formula & space group & system & functional & remark & surface formation energy [J/m²] & experimental value \\
\hline
IrTe2 & C2/m & (100) surface, 10.0 Å film & GGA-PBE & doubtful: it includes the strain energy of another functional's geometry & 0.5 & - \\
Cd3SSe2 & Imm2 & (010) surface, 6.4 Å film & GGA-PBE & - & 0.3 & - \\
ordered Ga$_{0.5}$Al$_{0.5}$P(11$\bar{2}$0) & R3m & 5.8 Å film & GGA-PBE & - & 0.9 & - \\
wurtzite AlAs(11$\bar{2}$0) & P6$_{3}$mc & 12.0 Å film & PW91 & doubtful: it includes the strain energy of another functional's geometry & 0.6 & - \\
ordered MgSe$_{0.25}$Te$_{0.75}$(010) & Cm & 6.8 Å film & PET-OMat-S (machine-learned potential) & - & 0.3 & - \\
α-NaAlO$_{2}$(11$\bar{2}$0) & - & 5.7 Å film & CHGNet 0.3.0 (machine-learned potential) & - & 0.8 & - \\
ordered AlP$_{0.75}$As$_{0.25}$(11$\bar{2}$0) & R3m & 3.9 Å film & MACE-MPA-0 (machine-learned potential) & - & 0.7 & - \\
hexagonal Y$_{2}$O$_{3}$(0001) & P$\bar{3}$m1 & 11.8 Å film & DFT-LDA & - & 1.1 & Y2O3 (cubic, Ia-3): mean surface energy = 1.66 J/m² (surface enthalpy) \\
Ta2VC3 & Immm & (010) surface, 4.4 Å film & r2SCAN meta-GGA & - & 1.7 & - \\
rutile SnO$_{2}$(110) & P4$_{2}$/mnm & 13.5 Å film & DFT-LDA & - & 1.3 & - \\
MoAlB MAB phase(001) & - & 6.2 Å film & PET-OMAD-S (machine-learned potential) & - & 2.8 & - \\
KO$_{3}$Br(11$\bar{2}$0) & R3m & 14.8 Å film & SevenNet-0+D3(BJ) (machine-learned potential) & - & 0.3 & - \\
In$_{4}$GaP$_{2}$As$_{3}$(100) & Imm2 & 8.5 Å film & r2SCAN meta-GGA & doubtful: it includes the strain energy of another functional's geometry & 0.6 & - \\
intermetallic CoCuAl$_{2}$(110) & P4/mmm & 4.0 Å film & PET-OMat-S (machine-learned potential) & - & 1.6 & - \\
beta-AlGaO$_{3}$(100) & - & 17.7 Å film & PET-MAD-S 1.6 (machine-learned potential) & - & 0.6 & - \\
TiNbMo2 & Imm2 & (010) surface, 6.6 Å film & GGA-PBE & doubtful: it includes the strain energy of another functional's geometry & 2.5 & - \\
RbAsF$_{6}$(11$\bar{2}$0) & R$\bar{3}$ & 7.6 Å film & PET-OMAD-S (machine-learned potential) & - & 0.1 & - \\
LaFe$_{2}$AsN(100) & Cmcm & 5.8 Å film & BLYP & doubtful: it includes the strain energy of another functional's geometry & 1.3 & - \\
cobalt nickel silicide (CoNiSi$_{4}$) & P4/mmm & (101) face, 9.2 Å film & GGA-PBEsol & - & 1.5 & - \\
cinnabar-type HgSe & P3121 & (10-10) surface, 6.1 Å film & GGA-PBEsol & - & 0.3 & - \\
ordered Ba$_{0.5}$Sr$_{0.5}$O(110) & P4/mmm & 5.4 Å film & MACE-MPA-0 (machine-learned potential) & - & 0.3 & - \\
vacancy-ordered double perovskite Cs$_{2}$PbCl$_{6}$(110) & Fm$\bar{3}$m & 7.6 Å film & GGA-PBE & - & 0.1 & - \\
FeB-type HfSi(100) & Pnma & 10.2 Å film & r2SCAN meta-GGA & - & 2.6 & - \\
rock-salt ZrN(110) & - & 11.3 Å film & GGA-PBEsol & - & 2.9 & - \\
intermetallic Ni$_{2}$CuAl(110) & Pmm2 & 8.3 Å film & GGA-PBEsol & - & 1.7 & - \\
Zr3CN2 & P-3m1 & (10-10) surface, 11.3 Å film & PET-OMAD-S (machine-learned potential) & - & 3.0 & - \\
2H-CuAlO2 & P63/mmc & (11-20) surface, 4.3 Å film & SevenNet-l3i5 (machine-learned potential) & - & 1.3 & - \\
FeB-type TiSi(001) & - & 10.0 Å film & SevenNet-0 (machine-learned potential) & - & 2.0 & - \\
SnGeSeTe(11$\bar{2}$0) & R3m & 4.2 Å film & GGA-PBEsol & - & 0.3 & - \\
BaPtSi3 & I4mm & (100) surface, 6.6 Å film & MACE-MPA-0 (machine-learned potential) & - & 0.8 & - \\
zirconium titanium niobium nitride (Zr$_{2}$Ti$_{2}$NbN$_{5}$) & C2/m & (100) face, 13.4 Å film & r2SCAN meta-GGA & doubtful: it includes the strain energy of another functional's geometry & 2.6 & - \\
Cd3Zn2S3Se2 & R3m & (11-20) surface, 4.1 Å film & DFT-LDA & doubtful: it includes the strain energy of another functional's geometry & 0.5 & - \\